ZnF2(110) slab, reaction Zn* + 2 F* + H(Me2amd)(g) → Zn vacancy + ZnF(Me2amd)(g) + HF(g) (Me2amd = N,N'-dimethylacetamidinate) at a top Zn atom (originally bonded to 5 F), lateral cell area of 1.65 nm² by HSE06-D3(BJ)//r²SCAN+rVV10 (remark: r2SCAN+rVV10 missed its lab check on which materials etch) → net reaction energy per atom removed 3.40 eV
a-ZrF4, reaction Zr* + 4 F* + 4 HCl(g) → Zr vacancy + ZrCl4(g) + 4 HF(g) at a top Zr atom (originally bonded to 6 F), lateral cell area of 1.39 nm² by r²SCAN+rVV10 (remark: this method missed its lab check on which materials etch; one site of one small amorphous model) → net reaction energy per atom removed 3.76 eV
ScF3(100) (5-fold-coordinated site), reaction Sc* + 3 F* + SiBr4(g) → Sc vacancy + ScF2Br(g) + SiFBr3(g) at a top Sc atom (originally bonded to 5 F), lateral cell area of 1.62 nm² by ωB97M-V//r²SCAN+rVV10 (remark: r2SCAN+rVV10 missed its lab check on which materials etch; the vacancy's form may be peculiar to r2SCAN+rVV10) → net reaction energy per atom removed 4.99 eV
ZnO (bulk) (space group P63mc), etch reaction ZnO(s) + 2 HCl(g) + 2 NMe3(g) → ZnCl2(NMe3)2(g) + H2O(g) by RPBE//r²SCAN+rVV10 (remark: only r2SCAN+rVV10 has a lab check's verdict) → net reaction energy per atom removed -1.78 eV
bare β-Ga2O3(010), reaction Ga* + 3 HCl(g) + 2 CO(g) → Ga vacancy holding 3 H + GaCl3(CO)2(g) at a top Ga atom (originally bonded to 3 O), 1.37 nm² cell by ωB97M-V//r²SCAN+rVV10 (remark: not checked against measurements; the surface is metastable, as it has a lower form) → net reaction energy per atom removed -4.35 eV
bulk LaF3 (space group P-3c1), etch reaction LaF3(s) + 2 HNMe2(g) → LaF(NMe2)2(g) + 2 HF(g) by ωB97M-V//r²SCAN+rVV10 (remark: only r2SCAN+rVV10 has a lab check's verdict) → net reaction energy per atom removed 7.82 eV
chlorinated monoclinic HfO2(-111) surface at a Cl coverage of 9.2 nm⁻², reaction Hf* + 4 Cl* + N2H4(g) → Hf vacancy + HfCl4(N2H4)(g) at a top Hf atom (originally bonded to 4 O and 3 Cl), lateral cell area of 1.31 nm² by HSE06-D3(BJ)//r²SCAN+rVV10 (remark: not checked against measurements; includes the strain of a crowded layer; may include a rearrangement of the surface) → net reaction energy per atom removed 0.81 eV
α-Al2O3(0001) slab with a fluorinated surface holding 15.3 F per nm², reaction Al* + 3 F* + 3 Hhfac(g) → Al vacancy + Al(hfac)3(g) + 3 HF(g) at a top Al atom (originally bonded to 3 O and 3 F), lateral cell area of 1.37 nm² by RPBE//r²SCAN+rVV10 (remark: r2SCAN+rVV10 missed its lab check on which materials etch) → net reaction energy per atom removed 1.99 eV
m-HfO2(-111) fluorinated to 18.3 F per nm², reaction Hf* + 4 F* + 3 SiCl4(g) → Hf vacancy + HfFCl3(g) + 3 SiFCl3(g) at a top Hf atom (originally bonded to already come out onto the surface, 6.3 Å from its site, and has 6 F), restructured surface, 1.31 nm² supercell by r²SCAN+rVV10 (remark: this method missed its lab check on which materials etch; the surface has many rebuilt forms, and lower ones may exist; the surface is metastable, as it has a lower form) → net reaction energy per atom removed 1.79 eV
a-HfOF2, reaction Hf* + 4 F* + 3 SiCl4(g) → Hf vacancy + HfFCl3(g) + 3 SiFCl3(g) at a top Hf atom (originally bonded to 6 F), lateral cell area of 1.39 nm² by ωB97M-V//r²SCAN+rVV10 (remark: r2SCAN+rVV10 missed its lab check on which materials etch; one site of one small amorphous model) → net reaction energy per atom removed 2.05 eV
CdF2(111) slab, reaction Cd* + 2 F* + Al(CH3)3(g) → Cd vacancy + CdF(CH3)(g) + AlF(CH3)2(g) at a top Cd atom (originally bonded to 7 F), lateral cell area of 1.50 nm² by ωB97M-V//r²SCAN+rVV10 (remark: r2SCAN+rVV10 missed its lab check on which materials etch) → net reaction energy per atom removed 3.04 eV
LiF (bulk) (space group Fm-3m), etch reaction LiF(s) + pyridine(g) → LiF(py)(g) (py = pyridine) by HSE06-D3(BJ)//r²SCAN+rVV10 (remark: only r2SCAN+rVV10 has a lab check's verdict) → net reaction energy per atom removed 2.14 eV
AlF3 (bulk) (space group R-3c), etch reaction AlF3(s) + 2 Hacac(g) → AlF(acac)2(g) + 2 HF(g) by ωB97M-V//r²SCAN+rVV10 (remark: only r2SCAN+rVV10 has a lab check's verdict) → net reaction energy per atom removed 2.07 eV
InF3(01-12) slab, reaction In* + 3 F* + SiBr4(g) → In vacancy + InF2Br(g) + SiFBr3(g) at a top In atom (originally bonded to 6 F), lateral cell area of 1.17 nm² by ωB97M-V//r²SCAN+rVV10 (remark: r2SCAN+rVV10 missed its lab check on which materials etch) → net reaction energy per atom removed 3.45 eV
amorphous HfF4, reaction Hf* + 4 F* + 2 Sn(acac)2(g) → Hf vacancy + HfF2(acac)2(g) + 2 SnF(acac)(g) at a top Hf atom (originally bonded to 6 F), 1.39 nm² cell by HSE06-D3(BJ)//r²SCAN+rVV10 (remark: r2SCAN+rVV10 missed its lab check on which materials etch; one site of one small amorphous model) → net reaction energy per atom removed 1.71 eV
YF3(010) slab, reaction Y* + 3 F* + SiCl4(g) → Y vacancy + YF2Cl(g) + SiFCl3(g) at a top Y atom (originally bonded to 8 F), lateral cell area of 1.66 nm² by ωB97M-V//r²SCAN+rVV10 (remark: r2SCAN+rVV10 missed its lab check on which materials etch) → net reaction energy per atom removed 6.13 eV